r2SCAN+rVV10 run on K2PdP2S6 [Pnma] finished: electron density-of-states effective mass = 3.8 m_e, effective conduction band density of states (300 K) = 1.9e+20 per cm³, ΔE to next CB = 0.00 eV, hole effective mass = 1.3 m_e, density of states effective mass of holes = 1.6 m_e, 300 K effective density of valence-band states N_V = 5.2e+19 per cm³
DFT-r2SCAN run on RuPu3Cs2O12 [C2/m] finished: electron density-of-states effective mass = 1.4 m_e, effective conduction band density of states (300 K) = 4e+19 per cm³, ΔE to next CB (same spin) = 0.12 eV, ΔE from CBM to opposite-spin CBM = 0.16 eV, hole effective mass = 4.1 m_e, density of states effective mass of holes = 3.6 m_e
r2SCAN+rVV10 run on CsAgBiBr6 [C2] finished: electron density-of-states effective mass = 9.8 m_e, effective conduction band density of states (300 K) = 7.7e+20 per cm³, ΔE to next CB (same spin) = 2.95 eV, hole effective mass = 10 m_e, density of states effective mass of holes = 7.2 m_e, 300 K effective density of valence-band states N_V = 4.9e+20 per cm³
DFT-r2SCAN run on Li2SnSiS4 [Cm] finished: electron density-of-states effective mass = 2.7 m_e, effective conduction band density of states (300 K) = 1.1e+20 per cm³, ΔE to next CB = 0.37 eV, hole effective mass = 0.56 m_e, density of states effective mass of holes = 2.5 m_e, 300 K effective density of valence-band states N_V = 9.8e+19 per cm³
DFT-r2SCAN run on ZnS [P3m1] finished: electron density-of-states effective mass = 0.20 m_e, effective conduction band density of states (300 K) = 2.2e+18 per cm³, ΔE to next CB = 0.46 eV, hole effective mass = 1.0 m_e, density of states effective mass of holes = 1.9 m_e, 300 K effective density of valence-band states N_V = 6.7e+19 per cm³; vs measured: ZnS (phase not stated): hole mass = 0.59 m_e
r2SCAN+rVV10 run on HoLiFr2Br6 [Fm-3m] finished: electron density-of-states effective mass = 3.5 m_e, effective conduction band density of states (300 K) = 1.7e+20 per cm³, ΔE to next CB = 0.00 eV, hole effective mass = 1.7 m_e, density of states effective mass of holes = 6.7 m_e, 300 K effective density of valence-band states N_V = 4.4e+20 per cm³
r2SCAN+rVV10 run on vacancy-ordered double perovskite RuCs2Br6 finished: electron density-of-states effective mass = 4.2 m_e, effective conduction band density of states (300 K) = 2.2e+20 per cm³, ΔE to next CB (same spin) = 0.02 eV, hole effective mass = 4.8 m_e, density of states effective mass of holes = 4.8 m_e, 300 K effective density of valence-band states N_V = 2.6e+20 per cm³
r2SCAN+rVV10 run on Y2ErRb3Se6 [C2/m] finished: electron density-of-states effective mass = 1.3 m_e, effective conduction band density of states (300 K) = 3.9e+19 per cm³, ΔE to next CB = 0.32 eV, hole effective mass = 0.74 m_e, density of states effective mass of holes = 1.4 m_e, 300 K effective density of valence-band states N_V = 4.3e+19 per cm³
r2SCAN+rVV10 run on Au2KAsS4 [I222] finished: electron density-of-states effective mass = 1.5 m_e, effective conduction band density of states (300 K) = 4.5e+19 per cm³, ΔE to next CB = 1.21 eV, hole effective mass = 0.59 m_e, density of states effective mass of holes = 0.71 m_e, 300 K effective density of valence-band states N_V = 1.5e+19 per cm³
DFT-r2SCAN run on CaLi4As2 [R-3m] finished: electron density-of-states effective mass = 1.4 m_e, effective conduction band density of states (300 K) = 4.2e+19 per cm³, ΔE to next CB = 0.99 eV, hole effective mass = 0.50 m_e, density of states effective mass of holes = 1.1 m_e, 300 K effective density of valence-band states N_V = 2.8e+19 per cm³
r2SCAN+rVV10 run on CsCmSe2 [R-3m] finished: electron density-of-states effective mass = 0.87 m_e, effective conduction band density of states (300 K) = 2e+19 per cm³, ΔE to next CB (same spin) = 0.32 eV, hole effective mass = 0.84 m_e, density of states effective mass of holes = 1.4 m_e, 300 K effective density of valence-band states N_V = 4e+19 per cm³
DFT-r2SCAN run on GaCsO2 [Cmce] finished: electron density-of-states effective mass = 0.38 m_e, effective conduction band density of states (300 K) = 5.8e+18 per cm³, ΔE to next CB = 1.98 eV, hole effective mass = 4.8 m_e, density of states effective mass of holes = 6.1 m_e, 300 K effective density of valence-band states N_V = 3.7e+20 per cm³
r2SCAN+rVV10 run on α-GeTe [R3m] finished: electron density-of-states effective mass = 0.61 m_e, effective conduction band density of states (300 K) = 1.2e+19 per cm³, ΔE to next CB = 0.23 eV, hole effective mass = 0.17 m_e, density of states effective mass of holes = 0.86 m_e, 300 K effective density of valence-band states N_V = 2e+19 per cm³; vs measured: hole mass = 0.3 m_e (2e+20 carriers per cm³, density-of-states)
r2SCAN+U run on InUBr6 [R-3] finished: electron density-of-states effective mass = 14 m_e, effective conduction band density of states (300 K) = 1.3e+21 per cm³, ΔE to next CB (same spin) = 0.01 eV, hole effective mass = 2.9 m_e, density of states effective mass of holes = 3.6 m_e, 300 K effective density of valence-band states N_V = 1.7e+20 per cm³
r2SCAN+U run on LiCuCrF6 [C2/c] finished: electron density-of-states effective mass = 6.6 m_e, effective conduction band density of states (300 K) = 4.3e+20 per cm³, ΔE to next CB (same spin) = 0.06 eV, ΔE from CBM to opposite-spin CBM = 3.39 eV, hole effective mass = 8.2 m_e, density of states effective mass of holes = 6.9 m_e
r2SCAN+U+rVV10 run on VCd3Cl8 [R-3m] finished: electron density-of-states effective mass = 0.41 m_e, effective conduction band density of states (300 K) = 6.7e+18 per cm³, ΔE to next CB (same spin) = 0.60 eV, hole effective mass = 20 m_e, density of states effective mass of holes = 10 m_e, 300 K effective density of valence-band states N_V = 8e+20 per cm³
DFT-r2SCAN run on La4OS4Cl2 [Cmc21] finished: electron density-of-states effective mass = 2.5 m_e, effective conduction band density of states (300 K) = 1e+20 per cm³, ΔE to next CB = 0.00 eV, hole effective mass = 3.5 m_e, density of states effective mass of holes = 7.3 m_e, 300 K effective density of valence-band states N_V = 4.9e+20 per cm³
DFT-r2SCAN run on NdNaSiS4 [P21/m] finished: electron density-of-states effective mass = 1.6 m_e, effective conduction band density of states (300 K) = 5e+19 per cm³, ΔE to next CB = 0.61 eV, hole effective mass = 1.0 m_e, density of states effective mass of holes = 1.5 m_e, 300 K effective density of valence-band states N_V = 4.4e+19 per cm³
DFT-r2SCAN run on AlAs3O9 [Cc] finished: electron density-of-states effective mass = 0.53 m_e, effective conduction band density of states (300 K) = 9.7e+18 per cm³, ΔE to next CB = 1.38 eV, hole effective mass = 6.6 m_e, density of states effective mass of holes = 15 m_e, 300 K effective density of valence-band states N_V = 1.5e+21 per cm³
DFT-r2SCAN run on TiPb3O6 [Cmc21] finished: electron density-of-states effective mass = 0.76 m_e, effective conduction band density of states (300 K) = 1.7e+19 per cm³, ΔE to next CB = 0.84 eV, hole effective mass = 1.7 m_e, density of states effective mass of holes = 4.4 m_e, 300 K effective density of valence-band states N_V = 2.3e+20 per cm³
r2SCAN+rVV10 run on O2SbCl2F6 [P-1] finished: electron density-of-states effective mass = 25 m_e, effective conduction band density of states (300 K) = 3.2e+21 per cm³, ΔE to next CB (same spin) = 0.86 eV, hole effective mass = 14 m_e, density of states effective mass of holes = 10 m_e, 300 K effective density of valence-band states N_V = 8.2e+20 per cm³
r2SCAN+rVV10 run on C12H20O2 [P21] finished: electron density-of-states effective mass = 6.2 m_e, effective conduction band density of states (300 K) = 3.9e+20 per cm³, ΔE to next CB = 0.00 eV, hole effective mass = 8.5 m_e, density of states effective mass of holes = 6.7 m_e, 300 K effective density of valence-band states N_V = 4.3e+20 per cm³
r2SCAN+rVV10 run on UBi2Na2S6 [C2/m] finished: electron density-of-states effective mass = 7.5 m_e, effective conduction band density of states (300 K) = 5.1e+20 per cm³, ΔE to next CB (same spin) = 0.00 eV, hole effective mass = 10 m_e, density of states effective mass of holes = 7.0 m_e, 300 K effective density of valence-band states N_V = 4.6e+20 per cm³
r2SCAN+rVV10 run on (N2H6)Br2·2H2O [P21/c] finished: electron density-of-states effective mass = 0.66 m_e, effective conduction band density of states (300 K) = 1.3e+19 per cm³, ΔE to next CB = 1.42 eV, hole effective mass = 9.7 m_e, density of states effective mass of holes = 12 m_e, 300 K effective density of valence-band states N_V = 1.1e+21 per cm³